Computed values

| compound | system | theory | remark | result |
|---|---|---|---|---|
| a-In–Ga–Zn–O with cation ratio In:Ga:Zn = 4:1:1 | In atom (bonded to 6 O; 3.23 Å from the defect) at an O vacancy holding one H (charge +1; as H on metal; the missing O was bonded to 3 In and 1 Zn; nearest metals In at 2.2 Å, In at 2.3 Å, Zn at 2.5 Å, In at 2.6 Å and Ga at 3.3 Å) | DFT-r2SCAN | not checked against measurements; a learned potential made the glass; without the cell's charged background, about 0.2 eV higher per unit of positive charge; with the core hole its sign may differ | initial-state In 1s binding-energy shift (relative to its element's mean in the defect-free film) 0.17 eV; initial-state In 1s binding-energy shift (relative to the same atom without the defect) -0.05 eV |
| indium zinc oxide (amorphous, 5 In per 1 Zn) | In atom (bonded to 5 O; 2.88 Å from the defect) at an O vacancy holding two H (charge 0; as two H on metals; the missing O was bonded to 3 In; nearest metals In at 1.8 Å, In at 2.3 Å, In at 2.4 Å, In at 3.1 Å and In at 3.3 Å) | DFT-r2SCAN | not checked against measurements; a learned potential made the glass; with the core hole its sign may differ | initial-state In 1s binding-energy shift (relative to its element's mean in the defect-free film) 0.24 eV; initial-state In 1s binding-energy shift (relative to the same atom without the defect) 0.20 eV |
| a-In–Ga–Zn–O with cation ratio In:Ga:Zn = 2:1:2 | In atom (bonded to 5 O; 3.30 Å from the defect) at an O vacancy holding one H (charge +1; as H on metal; the missing O was bonded to 1 In, 1 Ga and 1 Zn; nearest metals Ga at 1.7 Å, In at 2.3 Å, Zn at 2.4 Å, In at 3.3 Å and Zn at 3.3 Å) | DFT-r2SCAN | not checked against measurements; a learned potential made the glass; without the cell's charged background, about 0.2 eV higher per unit of positive charge; with the core hole its sign may differ | initial-state In 1s binding-energy shift (relative to its element's mean in the defect-free film) -0.24 eV; initial-state In 1s binding-energy shift (relative to the same atom without the defect) -0.04 eV |
| indium gallium oxide (amorphous, 2 In per 1 Ga) | In atom (neighbours O at 2.05, 2.11, 2.18, 2.20, 2.26 and 2.58 Å; nearest metal Ga at 3.11 Å; 2.55 Å from the defect) at interstitial H (charge +1; as a hydroxyl; nearest metals In at 2.5 Å, In at 2.6 Å, Ga at 2.6 Å, In at 3.0 Å and In at 3.3 Å) | DFT-r2SCAN | not checked against measurements; a learned potential made the glass; without the cell's charged background, about 0.2 eV higher per unit of positive charge; with the core hole its sign may differ | initial-state In 1s binding-energy shift (relative to its element's mean in the defect-free film) 0.27 eV; initial-state In 1s binding-energy shift (relative to the same atom without the defect) 0.35 eV |
| indium zinc oxide (amorphous, 1 In per 2 Zn) | In atom (bonded to 6 O; 3.36 Å from the defect) at interstitial H (charge +1; as a hydroxyl; nearest metals Zn at 2.5 Å, In at 2.6 Å, Zn at 2.6 Å, Zn at 2.6 Å and In at 3.0 Å) | DFT-r2SCAN | not checked against measurements; a learned potential made the glass; includes a lasting rearrangement of the glass; without the cell's charged background, about 0.2 eV higher per unit of positive charge; with the core hole its sign may differ | initial-state In 1s binding-energy shift (relative to its element's mean in the defect-free film) -0.04 eV; initial-state In 1s binding-energy shift (relative to the same atom without the defect) -0.04 eV |
| indium zinc oxide (amorphous, 2 In per 1 Zn) | In atom (bonded to 5 O; 2.56 Å from the defect) at interstitial H (charge -1; as a hydroxyl; nearest metals In at 2.4 Å, In at 2.5 Å, In at 2.6 Å, Zn at 2.6 Å and In at 2.9 Å) | DFT-r2SCAN | not checked against measurements; a learned potential made the glass; the structure isn't a minimum in HSE06; it may ionize in a larger cell; metals trap two of the electrons, and in HSE06 such forms are almost never as stable as charge +1; includes a lasting rearrangement of the glass; without the cell's charged background, about 0.2 eV higher per unit of positive charge; with the core hole its sign may differ | initial-state In 1s binding-energy shift (relative to its element's mean in the defect-free film) 0.07 eV; initial-state In 1s binding-energy shift (relative to the same atom without the defect) 0.08 eV |
| indium gallium oxide (amorphous, 3 In per 1 Ga) | In atom (bonded to 5 O; to 6 O without the defect; 2.57 Å from the defect) at an O vacancy holding one H (charge +1; as H on metal; the missing O was bonded to 4 In; nearest metals In at 2.0 Å, In at 2.2 Å, In at 2.4 Å, In at 2.6 Å and In at 3.3 Å) | DFT-r2SCAN | not checked against measurements; a learned potential made the glass; without the cell's charged background, about 0.2 eV higher per unit of positive charge; with the core hole its sign may differ | initial-state In 1s binding-energy shift (relative to its element's mean in the defect-free film) 0.29 eV; initial-state In 1s binding-energy shift (relative to the same atom without the defect) 0.42 eV |
| a-In–Ga–Zn–O with cation ratio In:Ga:Zn = 1:4:1 | In atom (bonded to 6 O; 3.98 Å from the defect) at an O vacancy holding one H (charge -1; as H on metal; the missing O was bonded to 3 Ga; nearest metals Ga at 1.5 Å, Ga at 2.1 Å, Ga at 2.4 Å, Ga at 3.7 Å and Ga at 3.8 Å) | DFT-r2SCAN | not checked against measurements; a learned potential made the glass; metals trap two of the electrons, and in HSE06 such forms are almost never as stable as charge +1; without the cell's charged background, about 0.2 eV higher per unit of positive charge; with the core hole its sign may differ | initial-state In 1s binding-energy shift (relative to its element's mean in the defect-free film) -0.34 eV; initial-state In 1s binding-energy shift (relative to the same atom without the defect) -0.01 eV |
| a-In–Ga–Zn–O with cation ratio In:Ga:Zn = 5:1:6 | In atom (neighbours O at 2.01, 2.06, 2.11 and 2.16 Å; nearest metal Zn at 2.92 Å; 2.59 Å from the defect) at an O vacancy (charge +2; the missing O was bonded to 2 In and 1 Ga; nearest metals Ga at 1.8 Å, In at 2.4 Å, In at 2.6 Å, Zn at 3.2 Å and In at 3.5 Å) | DFT-r2SCAN | not checked against measurements; a learned potential made the glass; without the cell's charged background, about 0.2 eV higher per unit of positive charge; with the core hole its sign may differ | initial-state In 1s binding-energy shift (relative to its element's mean in the defect-free film) 0.75 eV; initial-state In 1s binding-energy shift (relative to the same atom without the defect) 0.41 eV |
| amorphous InGaZnO<sub>4</sub> | In atom (bonded to 5 O; 2.91 Å from the defect) at an O vacancy holding one H (charge -1; as H on metal; the missing O was bonded to 3 In; nearest metals In at 1.7 Å, In at 1.8 Å, In at 2.2 Å, Zn at 3.1 Å and In at 3.2 Å) | DFT-r2SCAN | not checked against measurements; a learned potential made the glass; it may ionize in a larger cell; metals trap two of the electrons, and in HSE06 such forms are almost never as stable as charge +1; without the cell's charged background, about 0.2 eV higher per unit of positive charge; with the core hole its sign may differ | initial-state In 1s binding-energy shift (relative to its element's mean in the defect-free film) -0.02 eV; initial-state In 1s binding-energy shift (relative to the same atom without the defect) -0.09 eV |
| amorphous In-Zn oxide (In:Zn = 1:5) | In atom (with a share of the trapped electrons; neighbours O at 2.03, 2.26, 2.27 and 2.37 Å; nearest metal Zn at 2.72 Å; 5.41 Å from the defect) at interstitial H (charge -1; as a hydroxyl; nearest metals Zn at 2.4 Å, Zn at 2.4 Å, Zn at 2.6 Å, Zn at 2.8 Å and In at 2.9 Å) | DFT-r2SCAN | not checked against measurements; a learned potential made the glass; it may ionize in a larger cell; metals trap two of the electrons, and in HSE06 such forms are almost never as stable as charge +1; without the cell's charged background, about 0.2 eV higher per unit of positive charge; with the core hole its sign may differ | initial-state In 1s binding-energy shift (relative to its element's mean in the defect-free film) 0.00 eV; initial-state In 1s binding-energy shift (relative to the same atom without the defect) -0.24 eV |
| amorphous In-Ga oxide (In:Ga = 1:1) | In atom (bonded to 5 O; 2.95 Å from the defect) at interstitial H (charge +1; as a hydroxyl; nearest metals Ga at 2.4 Å, In at 2.6 Å, In at 2.6 Å, In at 2.7 Å and In at 2.9 Å) | DFT-r2SCAN | not checked against measurements; a learned potential made the glass; without the cell's charged background, about 0.2 eV higher per unit of positive charge; with the core hole its sign may differ | initial-state In 1s binding-energy shift (relative to its element's mean in the defect-free film) 0.01 eV; initial-state In 1s binding-energy shift (relative to the same atom without the defect) 0.15 eV |
| amorphous In-Ga-Zn oxide (In:Ga:Zn = 3:1:1) | In atom (bonded to 6 O; 3.55 Å from the defect) at interstitial H (charge -1; as H on metal; nearest metals Zn at 1.6 Å, In at 2.0 Å, In at 2.7 Å, Ga at 3.1 Å and In at 3.4 Å) | DFT-r2SCAN | not checked against measurements; a learned potential made the glass; usually not the lowest form at this charge; without the cell's charged background, about 0.2 eV higher per unit of positive charge; with the core hole its sign may differ | initial-state In 1s binding-energy shift (relative to its element's mean in the defect-free film) -0.48 eV; initial-state In 1s binding-energy shift (relative to the same atom without the defect) -0.13 eV |
| a-In–Ga–Zn–O with cation ratio In:Ga:Zn = 2:3:1 | In atom (bonded to 4 O and 1 H; to 5 O without the defect; 1.88 Å from the defect) at interstitial H (charge -1; as H on metal; nearest metals Ga at 1.7 Å, In at 1.9 Å, Ga at 2.8 Å, Ga at 3.0 Å and Ga at 3.0 Å) | DFT-r2SCAN | not checked against measurements; a learned potential made the glass; usually not the lowest form at this charge; without the cell's charged background, about 0.2 eV higher per unit of positive charge; with the core hole its sign may differ | initial-state In 1s binding-energy shift (relative to its element's mean in the defect-free film) 0.11 eV; initial-state In 1s binding-energy shift (relative to the same atom without the defect) -0.04 eV |
| amorphous In<sub>2</sub>O<sub>3</sub> | In atom (bonded to 6 O; 3.68 Å from the defect) at interstitial H (charge +1; as a hydroxyl; nearest metals In at 2.4 Å, In at 2.7 Å, In at 2.7 Å, In at 2.8 Å and In at 2.8 Å) | DFT-r2SCAN | not checked against measurements; a learned potential made the glass; without the cell's charged background, about 0.2 eV higher per unit of positive charge; with the core hole its sign may differ | initial-state In 1s binding-energy shift (relative to its element's mean in the defect-free film) 0.26 eV; initial-state In 1s binding-energy shift (relative to the same atom without the defect) -0.01 eV |
| amorphous In-Ga-Zn oxide (In:Ga:Zn = 10:1:1) | In atom (bonded to 5 O; to 6 O without the defect; 2.40 Å from the defect) at an O vacancy (charge 0; the missing O was bonded to 4 In; nearest metals In at 1.5 Å, In at 1.9 Å, In at 2.4 Å, In at 2.6 Å and In at 3.7 Å) | DFT-r2SCAN | not checked against measurements; a learned potential made the glass; includes a lasting rearrangement of the glass; with the core hole its sign may differ | initial-state In 1s binding-energy shift (relative to its element's mean in the defect-free film) 0.25 eV; initial-state In 1s binding-energy shift (relative to the same atom without the defect) 0.39 eV |
| a-In–Ga–Zn–O with cation ratio In:Ga:Zn = 1:3:2 | In atom (bonded to 5 O; 2.78 Å from the defect) at interstitial H (charge +1; as a hydroxyl; nearest metals Zn at 2.5 Å, Zn at 2.5 Å, In at 2.6 Å, In at 2.7 Å and In at 2.8 Å) | DFT-r2SCAN | not checked against measurements; a learned potential made the glass; without the cell's charged background, about 0.2 eV higher per unit of positive charge; with the core hole its sign may differ | initial-state In 1s binding-energy shift (relative to its element's mean in the defect-free film) -0.03 eV; initial-state In 1s binding-energy shift (relative to the same atom without the defect) 0.06 eV |
| a-In–Ga–Zn–O with cation ratio In:Ga:Zn = 3:2:1 | In atom (bonded to 5 O; 3.64 Å from the defect) at an O vacancy holding one H (charge +1; as H on metal; the missing O was bonded to 1 In, 1 Ga and 1 Zn; nearest metals Ga at 1.8 Å, Zn at 1.9 Å, In at 2.3 Å, Ga at 3.2 Å and Ga at 3.5 Å) | DFT-r2SCAN | not checked against measurements; a learned potential made the glass; without the cell's charged background, about 0.2 eV higher per unit of positive charge; with the core hole its sign may differ | initial-state In 1s binding-energy shift (relative to its element's mean in the defect-free film) 0.39 eV; initial-state In 1s binding-energy shift (relative to the same atom without the defect) 0.31 eV |
| indium gallium oxide (amorphous, 1 In per 2 Ga) | In atom (bonded to 5 O; 3.16 Å from the defect) at interstitial H (charge -1; as H on metal; nearest metals Ga at 1.6 Å, Ga at 1.8 Å, Ga at 2.9 Å, Ga at 3.1 Å and In at 3.2 Å) | DFT-r2SCAN | not checked against measurements; a learned potential made the glass; usually not the lowest form at this charge; includes a lasting rearrangement of the glass; without the cell's charged background, about 0.2 eV higher per unit of positive charge; with the core hole its sign may differ | initial-state In 1s binding-energy shift (relative to its element's mean in the defect-free film) 0.43 eV; initial-state In 1s binding-energy shift (relative to the same atom without the defect) -0.03 eV |
| indium zinc oxide (amorphous, 1 In per 3 Zn) | In atom (bonded to 6 O; to 5 O without the defect; 2.43 Å from the defect) at an O vacancy (charge +2; the missing O was bonded to 2 In and 1 Zn; nearest metals In at 2.4 Å, In at 2.4 Å, Zn at 2.7 Å, Zn at 3.0 Å and Zn at 3.4 Å) | DFT-r2SCAN | not checked against measurements; a learned potential made the glass; without the cell's charged background, about 0.2 eV higher per unit of positive charge; with the core hole its sign may differ | initial-state In 1s binding-energy shift (relative to its element's mean in the defect-free film) -0.12 eV; initial-state In 1s binding-energy shift (relative to the same atom without the defect) -0.01 eV |
| amorphous In-Ga-Zn oxide (In:Ga:Zn = 2:1:1) | In atom (bonded to 5 O and 1 H; to 6 O without the defect; 1.97 Å from the defect) at an O vacancy holding one H (charge +1; as H on metal; the missing O was bonded to 1 In, 2 Ga and 1 Zn; nearest metals Ga at 1.8 Å, Zn at 1.8 Å, In at 2.2 Å, Ga at 2.9 Å and In at 3.7 Å) | DFT-r2SCAN | not checked against measurements; a learned potential made the glass; without the cell's charged background, about 0.2 eV higher per unit of positive charge; with the core hole its sign may differ | initial-state In 1s binding-energy shift (relative to its element's mean in the defect-free film) 0.48 eV; initial-state In 1s binding-energy shift (relative to the same atom without the defect) 0.24 eV |
| a-In–Ga–Zn–O with cation ratio In:Ga:Zn = 1:3:6 | In atom (bonded to 6 O; 3.40 Å from the defect) at interstitial H (charge -1; as a hydroxyl; nearest metals Ga at 2.5 Å, Zn at 2.7 Å, Ga at 2.8 Å, Zn at 2.9 Å and In at 2.9 Å) | DFT-r2SCAN | not checked against measurements; a learned potential made the glass; metals trap two of the electrons, and in HSE06 such forms are almost never as stable as charge +1; includes a lasting rearrangement of the glass; without the cell's charged background, about 0.2 eV higher per unit of positive charge; with the core hole its sign may differ | initial-state In 1s binding-energy shift (relative to its element's mean in the defect-free film) -0.51 eV; initial-state In 1s binding-energy shift (relative to the same atom without the defect) -0.23 eV |
| indium zinc oxide (amorphous, 1 In per 1 Zn) | In atom (neighbours O at 2.12, 2.15, 2.15, 2.17 and 2.19 Å; nearest metal Zn at 3.26 Å), pristine, quenched model 7 | DFT-r2SCAN | not checked against measurements; a learned potential made the glass | initial-state In 1s binding-energy shift (relative to its element's mean in the defect-free film) -0.14 eV |